DFT results

crystal; system; method; ⁶⁹Ga quadrupole coupling constant [MHz]; ∫(ρ↑ − ρ↓) dV over the atom's Voronoi cell [electrons]
hexagonal gallium nitride; Al on the Ga site next to a N interstitial, charge +1, spin 1, about Cs symmetry, nucleus: Ga with 4 N at 1.92 to 1.95 Å, 5.44 Å from the atom with the most spin, mean of 2 alike; DD-PBE0 on HSE06 geometries; -6.69; 0.003